DFT results

According to r2SCAN+rVV10, Cu7Pd2Te12 in P-31m has a magnetic moment per atom of 0.00 μB/atom.

At the r2SCAN meta-GGA level, SrSn2Sb2 in R-3m shows a magnetic moment per atom of 0.00 μB/atom.

At the r2SCAN meta-GGA level, CaSc3O2N2 in Cmmm, #65 shows a magnetic moment per atom of 0.00 μB/atom.

According to r2SCAN meta-GGA, Li2In3Sn3 in R-3m has a magnetic moment per atom of 0.00 μB/atom.

At the HSE06 hybrid DFT level, Na6VPS8 in P-4 shows a magnetic moment per atom of 0.00 μB/atom.

At the r2SCAN+rVV10 level, PdS in P42/mmc shows a magnetic moment per atom of 0.00 μB/atom.

At the HSE06 hybrid DFT level, Cs6Cu2Si2PoTe7 in P21, #4 shows a magnetic moment per atom of 0.00 μB/atom.

At the r2SCAN meta-GGA level, magnesium gallium nitride (MgGa2N2) in P3m1, #156 shows a magnetic moment per atom of 0.00 μB/atom.